NaInO (C2/m, #12) by r2SCAN, intrinsic part, bands filled at 300 K → spin-Hall conductivity (SHC) at the r²SCAN level 1 ħ/e S/cm, collinear spin Hall conductivity from r2SCAN with spins parallel to the spin current 8 ħ/e S/cm